DFT results

Formula	Symmetry	System	Theory	Remark	Result
Co2Pt2NiAl	P4mm	-	r²SCAN	doubtful	mean density of states in a window of roughly ±0.2 eV centred on EF 0.675 states/eV per atom; DOS spin polarization near EF -31.59 %
Ca2LaIr	Pnma	(010) facet, 9.6 Å thick film	mBEEF	-	mean density of states in a window of roughly ±0.2 eV centred on EF 0.898 states/eV per atom
BaMgAu	P-62m	(10-10) surface, 14.0 Å film	r²SCAN	-	mean density of states in a window of roughly ±0.2 eV centred on EF 0.725 states/eV per atom
Mg2Rh3In	Cmmm	(100) facet, 11.0 Å thick film	BEEF-vdW	-	mean density of states in a window of roughly ±0.2 eV centred on EF 0.515 states/eV per atom
MoPt2Cu	P4/mmm	-	HSE	-	mean density of states in a window of roughly ±0.2 eV centred on EF 0.399 states/eV per atom; Fermi-surface average of vF 6.854 10⁵ m/s
HfNi7As2	I4/mmm	-	HSE	-	mean density of states in a window of roughly ±0.2 eV centred on EF 0.358 states/eV per atom
Cr3N2	-	(0001) thin film, ≈7 Å thick, N → P substitution at the outermost N sites	TM	-	mean density of states in a window of roughly ±0.2 eV centred on EF 1.105 states/eV per atom
Ru3Ga2Al	Cmmm	(010) facet, 6.3 Å thick film	r²SCAN	-	mean density of states in a window of roughly ±0.2 eV centred on EF 0.935 states/eV per atom
LaAu2GaSi	P4/nmm	-	r²SCAN+D3(BJ)	-	mean density of states in a window of roughly ±0.2 eV centred on EF 0.342 states/eV per atom
MgPtPd4	Cmmm	-	GGA-PBEsol	-	mean density of states in a window of roughly ±0.2 eV centred on EF 1.013 states/eV per atom; VRH shear modulus G 65.59 GPa; Hill-averaged Young's modulus 175.7 GPa; Voigt-Reuss-Hill Poisson ratio ν_VRH 0.339; longitudinal acoustic velocity (polycrystalline average) 4.721 km s⁻¹; aggregate shear-wave velocity VS 2.328 km s⁻¹
MgLa2N2	I4/mmm	-	r²SCAN	-	mean density of states in a window of roughly ±0.2 eV centred on EF 0.340 states/eV per atom
CaFe2SiP	I4mm	-	WC	-	mean density of states in a window of roughly ±0.2 eV centred on EF 0.801 states/eV per atom
WRh5	P-62m	(10-10) facet, 12.2 Å thick film	r²SCAN	-	mean density of states in a window of roughly ±0.2 eV centred on EF 1.230 states/eV per atom
Zr2Ag3	I4/mmm	(110) surface, 7.1 Å film	GGA-PBEsol	-	mean density of states in a window of roughly ±0.2 eV centred on EF 0.941 states/eV per atom
UOS (uranium(IV) oxysulfide)	P4/nmm	(100) facet, 7.5 Å thick film	GGA-PBEsol	doubtful	mean density of states in a window of roughly ±0.2 eV centred on EF 1.825 states/eV per atom; DOS spin polarization near EF 96.17 %
Sc5SnBi4	I4/m	-	BEEF-vdW	-	mean density of states in a window of roughly ±0.2 eV centred on EF 0.323 states/eV per atom
Co3Al4	R-3m	-	HSE	-	mean density of states in a window of roughly ±0.2 eV centred on EF 0.516 states/eV per atom
Nb4Ir5Zn	P4/mmm	(110) facet, 8.1 Å thick film	r²SCAN	-	mean density of states in a window of roughly ±0.2 eV centred on EF 0.838 states/eV per atom
Ag3In	I4/mmm	(100) facet, 8.3 Å thick film	GGA-PBEsol	doubtful	mean density of states in a window of roughly ±0.2 eV centred on EF 0.314 states/eV per atom
Ir3Rh	-	(0001) thin film, ≈11 Å thick, Ir → Zn substitution at the outermost Ir sites	GGA-PBEsol	doubtful	mean density of states in a window of roughly ±0.2 eV centred on EF 0.933 states/eV per atom
Ti2BN	Cmcm	-	N12	-	mean density of states in a window of roughly ±0.2 eV centred on EF 0.374 states/eV per atom
PtAg8	I4/mmm	(001) facet, 6.0 Å thick film	r²SCAN	doubtful	mean density of states in a window of roughly ±0.2 eV centred on EF 0.341 states/eV per atom
HfTi4C2N3	I4mm	(110) facet, 6.5 Å thick film	HSE	-	mean density of states in a window of roughly ±0.2 eV centred on EF 0.211 states/eV per atom
Ca2RhAl3	P63/mmc	(10-10) surface, 14.4 Å film	r²SCAN	-	mean density of states in a window of roughly ±0.2 eV centred on EF 0.525 states/eV per atom